According to r2SCAN, the (1 1 2) face of K4TeO5 in I4, No. 79 (remark: may be polar) has a surface energy of 0.51 J/m2.
At the r2SCAN level, the (0 1 1) face of GeSeS in I212121, No. 24 shows a surface energy of 0.45 J/m2.
At the r2SCAN level, the (1 1 2) face of Ag2MgSiO4 in I-4, No. 82 shows a surface energy of 1.12 J/m2.
At the r2SCAN level, the (1 0 0) face of NbSn in P213, No. 198 shows a surface energy of 1.32 J/m2.